DFT results

a Ga dangling bond (backed by two As and one O) with added SH near the interface of Al2O3 on cation-terminated In0.5Ga0.5As(001) (In0.5Ga0.5As side, 0.4 Å from interface 1, i.e. the upper (001) face of In0.5Ga0.5As with cation termination meeting Al2O3) was studied in HISS (remark: one site in one model; shallow levels aren't counted; a lower structure may be missing), where its stable charge from the valence band maximum to the conduction band minimum of In0.5Ga0.5As equals 0.00 e.